First-principles data

Cd₂TaNbO₆ (space group P3), wavelength: 589
functional: HSE06 with independent particles
absorption coefficient α at λ = 589 nm from the HSE06 band structure: 0 per μm
HSE06 high-frequency dielectric constant in the independent-particle approximation: 4.06
V_d (HSE06 bands): 10.1